{"compound": "Mg2FeRh4Ge", "space_group": "P4/mmm, No. 123", "system": "neutral iron-on-magnesium antisite (site 2 of 2), 32-atom cell, chemical potentials of the pure elements", "method": "r²SCAN", "E_form [eV]": 0.63}
{"compound": "Ba3Au2Ge4", "space_group": "C2/m, No. 12", "system": "neutral germanium monovacancy (next to 2 Au and 1 Ge), 27-atom cell, chemical potentials of the pure elements", "method": "r²SCAN", "E_form [eV]": 1.58}
{"compound": "Cd5S2Se3", "space_group": "I-4m2, No. 119", "system": "neutral cadmium monovacancy (next to 4 S), 30-atom cell, chemical potentials of the pure elements", "method": "HSE", "remark": "doubtful: it includes the strain energy of another functional's geometry", "E_form [eV]": 5.21}
{"compound": "In4Ga2AsSb5", "space_group": "P3m1, No. 156", "system": "neutral gallium-on-antimony antisite (site 4 of 5), 36-atom cell, chemical potentials of the pure elements", "method": "r²SCAN", "remark": "doubtful", "E_form [eV]": 1.25}
{"compound": "Ti2SbTe2", "space_group": "R-3m, No. 166", "system": "neutral tellurium self-interstitial, 35-atom cell, chemical potentials of the pure elements", "method": "rVV10", "E_form [eV]": 1.77}
{"compound": "Fr2HgF6", "space_group": "Fm-3m, No. 225", "system": "neutral francium monovacancy, 36-atom cell, chemical potentials of the pure elements", "method": "HSE", "remark": "doubtful: it includes the strain energy of another functional's geometry", "E_form [eV]": 6.24}
{"compound": "LaYPd4Al2", "space_group": "P-6m2, No. 187", "system": "neutral palladium self-interstitial, 32-atom cell, chemical potentials of the pure elements", "method": "WC", "remark": "doubtful: it includes the strain energy of another functional's geometry", "E_form [eV]": -0.67}
{"compound": "Zn4S3Te", "space_group": "Amm2, No. 38", "system": "neutral zinc self-interstitial, 32-atom cell, chemical potentials of the pure elements", "method": "r2SCAN+D3(BJ)-ATM+SOC", "E_form [eV]": 2.62}
{"compound": "Nb4InGaC2", "space_group": "P-6m2, No. 187", "system": "neutral indium monovacancy, 32-atom cell, chemical potentials of the pure elements", "method": "rev-vdW-DF2", "remark": "doubtful: it includes the strain energy of another functional's geometry", "E_form [eV]": 2.23}
{"compound": "YSc2In3N6", "space_group": "Pmm2, No. 25", "system": "neutral scandium-on-indium antisite (site 3 of 3), 24-atom cell, chemical potentials of the pure elements", "method": "GGA-PBEsol", "E_form [eV]": -4.16}
{"compound": "ScVP2O8", "space_group": "C2/m, No. 12", "system": "neutral vanadium self-interstitial, 36-atom cell, chemical potentials of the pure elements", "method": "r²SCAN", "E_form [eV]": 0.14}
{"compound": "V14MoIr", "space_group": "P4/mmm, No. 123", "system": "neutral vanadium monovacancy (site 3 of 5), 32-atom cell, chemical potentials of the pure elements", "method": "r²SCAN", "E_form [eV]": 2.27}